tetragonal Pt₂Si in I4/mmm, exchange of a host Si atom with a neighboring Si vacancy, 3.95 Å jump with fractional vector -1, 0, 0 by RPBE + a wind-force scattering model (remark: the same calculation in r2SCAN missed its lab check; its sign is often wrong in transition metals; the jump passes through an intermediate minimum) => electron-wind coefficient K, the wind's effective charge times the resistivity (negative if pushed along the electron flow) (current along the jump) -84 μΩ cm
ZrSi2 in Cmcm, jump of one host Si atom into a neighboring Si vacancy, 3.47 Å jump with fractional vector 0, 0.2, -0.5, from the 4c Si site whose nearest neighbor is Si at 2.39 Å to the 4c Si site whose nearest neighbor is Si at 2.60 Å by r2SCAN + a wind-force scattering model (remark: this method missed its lab check; the scattering model may not suit this case; its sign is often wrong in transition metals) => electron-wind coefficient K, the wind's effective charge times the resistivity (negative if pushed along the electron flow) (current along the jump) -28 μΩ cm, electron-wind coefficient K, the wind's effective charge times the resistivity (negative if pushed along the electron flow) (current along b) -4 μΩ cm, electron-wind coefficient K, the wind's effective charge times the resistivity (negative if pushed along the electron flow) (current along c) -92 μΩ cm
cubic W in Im3̄m, impurity-diffusion jump of one palladium atom into a neighboring tungsten vacancy, 2.74 Å jump with fractional vector 0.5, 0.5, 0.5 by r2SCAN + a wind-force scattering model (remark: this method missed its lab check; its sign is often wrong in transition metals) => electron-wind coefficient K, the wind's effective charge times the resistivity (negative if pushed along the electron flow) (current along the jump) -258 μΩ cm
cubic Ag in Fm3̄m, impurity-diffusion jump of one tantalum atom into a neighboring silver vacancy, 2.9 Å jump with fractional vector 0, 0.5, 0.5 by RPBE + a wind-force scattering model (remark: the same calculation in r2SCAN missed its lab check; not relaxed in its magnetic state) => electron-wind coefficient K, the wind's effective charge times the resistivity (negative if pushed along the electron flow) (current along the jump) -979 μΩ cm
cubic Al in Fm3̄m, impurity-diffusion jump of one nickel atom into a neighboring aluminum vacancy, 2.83 Å jump with fractional vector 0, 0.5, 0.5 by RPBE + a wind-force scattering model (remark: the same calculation in r2SCAN missed its lab check) => electron-wind coefficient K, the wind's effective charge times the resistivity (negative if pushed along the electron flow) (current along the jump) -269 μΩ cm